Calculations on a substitutional boron impurity at the silicon site in sinoite (Si2N2O) (charge-state-specific ground-state geometry) with hybrid DFT (HSE06) (remark: the supercell may bias an open shell's anisotropy; not checked against measurements) yield a ∂E^f/∂ε_biax, (001) plane, tensile ε > 0, q = +1, EF = VBM of 204 meV/% and a strain sensitivity of the charged-state formation energy at the VBM, q = +1, uniaxial tensile stress along [100], signed per unit tensile strain of 90 meV/%.

Calculations on gaseous SnF2I⁺ (singlet, cation of: difluoroiodotin) with ωB97X-D3(BJ) yield a Hirshfeld charge of the tin atom of 1.03 e, a Hirshfeld net atomic charge on each fluorine of -0.18 e and a Hirshfeld charge of the iodine atom of 0.33 e.

Calculations on the zinc-blende phase of Al0.75Sc0.25N in which magnesium substitutes for 2.08% of the cations and oxygen for 2.08% of the anions (zero stress, one Al35Sc12MgN47O special quasirandom structure (SQS)) with DFT-PBEsol (remark: not checked against measurements) yield a lattice parameter a of 4.499 angstrom.

With r²SCAN with HSE06 band edges, we obtain for a substitutional strontium impurity at the carbon site in zinc blende SiC (remark: not converged with the cell's size; an unsure finite-size correction) a charge-state transition level (+3/+2) referenced to the VBM of 1.11 eV and a charge-state transition level (+3/+2) under the CBM of 1.12 eV.